Relaxed structures from a DFT study of a free-standing 1.11 nm thick (001) film of NiSi (Pnma); 16 atomic layers, both faces Si-terminated and cut 0.59 Å above the next Ni layer, with 5.9 H atoms/nm² adsorbed in an ordered layer on the top face

They can include metastable forms, forms that only their symmetry keeps from distorting, and reference structures, such as a clean host or a free molecule. Many lattices were held, and may come from another functional.

A film (1 H, 8 Ni and 8 Si atoms), relaxed in PBEsol:
17
Lattice="3.3378 0 0 0 5.1166 0 0 0 25.2" pbc="T T F"
Si 0.832 4.173 7.726
Ni 2.502 2.69 8.108
Ni 2.501 0.095 8.765
Si 0.833 1.663 9.249
Si 2.501 3.514 10.264
Ni 0.832 5.1 10.802
Ni 0.831 2.533 11.494
Si 2.5 0.943 12.049
Si 0.83 4.22 13.001
Ni 2.498 2.63 13.568
Ni 2.499 0.074 14.234
Si 0.83 1.655 14.817
Si 2.497 3.518 15.764
Ni 0.828 5.083 16.276
Ni 0.829 2.502 16.965
Si 2.497 0.764 17.525
H 2.496 2.453 17.876

A film (1 H, 8 Ni and 8 Si atoms), relaxed in PBEsol:
17
Lattice="3.3378 0 0 0 5.1166 0 0 0 25.2" pbc="T T F"
Si 0.826 4.146 7.767
Ni 2.495 2.655 8.168
Ni 2.496 0.055 8.824
Si 0.826 1.625 9.311
Si 2.497 3.472 10.323
Ni 0.828 5.059 10.862
Ni 0.828 2.49 11.552
Si 2.497 0.9 12.113
Si 0.831 4.173 13.066
Ni 2.5 2.585 13.624
Ni 2.501 0.022 14.305
Si 0.832 1.613 14.878
Si 2.503 3.471 15.865
Ni 0.835 5.038 16.392
Ni 0.834 2.458 17.072
Si 2.504 1.034 17.428
H 0.832 2.815 18.539

A film (1 H, 8 Ni and 8 Si atoms), relaxed in PBEsol:
17
Lattice="3.3378 0 0 0 5.1166 0 0 0 25.2" pbc="T T F"
Si 0.903 4.187 7.683
Ni 2.572 2.695 8.093
Ni 2.572 0.093 8.746
Si 0.903 1.664 9.235
Si 2.574 3.512 10.246
Ni 0.905 5.1 10.787
Ni 0.905 2.532 11.478
Si 2.574 0.944 12.038
Si 0.908 4.218 12.992
Ni 2.577 2.63 13.55
Ni 2.577 0.07 14.232
Si 0.909 1.66 14.807
Si 2.584 3.519 15.79
Ni 0.912 5.088 16.324
Ni 0.917 2.513 17.003
Si 2.581 1.089 17.351
H 0.986 2.95 18.443

A film (1 H, 8 Ni and 8 Si atoms), relaxed in PBEsol:
17
Lattice="3.3378 0 0 0 5.1166 0 0 0 25.2" pbc="T T F"
Si 0.831 4.206 7.759
Ni 2.5 2.719 8.153
Ni 2.5 0.122 8.794
Si 0.831 1.687 9.284
Si 2.5 3.546 10.307
Ni 0.831 0.008 10.831
Ni 0.831 2.555 11.525
Si 2.5 0.963 12.099
Si 0.831 4.242 13.045
Ni 2.5 2.652 13.608
Ni 2.5 0.079 14.276
Si 0.831 1.676 14.829
Si 2.5 3.551 15.902
Ni 0.831 5.104 16.312
Ni 0.831 2.436 16.962
Si 2.5 0.849 17.633
H 2.5 0.394 19.076

A film (1 H, 8 Ni and 8 Si atoms), relaxed in r2SCAN:
17
Lattice="3.3378 0 0 0 5.1166 0 0 0 25.2" pbc="T T F"
Si 0.831 4.199 7.717
Ni 2.5 2.723 8.125
Ni 2.5 0.115 8.754
Si 0.831 1.685 9.252
Si 2.5 3.55 10.271
Ni 0.831 0.019 10.826
Ni 0.831 2.565 11.501
Si 2.5 0.962 12.107
Si 0.831 4.241 13.03
Ni 2.5 2.641 13.626
Ni 2.5 0.068 14.278
Si 0.831 1.675 14.86
Si 2.5 3.551 15.926
Ni 0.831 5.109 16.349
Ni 0.831 2.437 16.986
Si 2.5 0.851 17.681
H 2.5 0.396 19.107

A film (1 H, 8 Ni and 8 Si atoms), relaxed in PBEsol:
17
Lattice="3.3378 0 0 0 5.1166 0 0 0 25.2" pbc="T T F"
Si 0.785 4.106 7.761
Ni 2.454 2.614 8.17
Ni 2.454 0.014 8.827
Si 0.785 1.585 9.314
Si 2.454 3.435 10.324
Ni 0.785 5.023 10.873
Ni 0.785 2.459 11.553
Si 2.454 0.869 12.109
Si 0.785 4.148 13.07
Ni 2.454 2.555 13.605
Ni 2.454 0.008 14.338
Si 0.785 1.581 14.884
Si 2.454 3.416 15.788
Ni 0.785 5.032 16.506
Ni 0.785 2.52 17.036
Si 2.454 1.113 17.475
H 0.785 3.986 17.794

A film (1 H, 8 Ni and 8 Si atoms), relaxed in r2SCAN:
17
Lattice="3.3378 0 0 0 5.1166 0 0 0 25.2" pbc="T T F"
Si 0.785 4.105 7.697
Ni 2.454 2.618 8.137
Ni 2.454 0.005 8.778
Si 0.785 1.582 9.277
Si 2.454 3.438 10.28
Ni 0.785 5.033 10.859
Ni 0.785 2.465 11.523
Si 2.454 0.864 12.115
Si 0.785 4.144 13.049
Ni 2.454 2.543 13.624
Ni 2.454 5.11 14.332
Si 0.785 1.569 14.922
Si 2.454 3.412 15.801
Ni 0.785 5.048 16.58
Ni 0.785 2.528 17.062
Si 2.454 1.154 17.543
H 0.785 3.962 17.845
